Formula	Symmetry	Functional	Formation energy [eV/atom]	lab value
Bi4SiS7	P-3m1	HSE06+D3	-0.3	-
NiO	Fm-3m	r2SCAN+U	-1.2	formation enthalpy = -57.5 kcal/mol (298 K)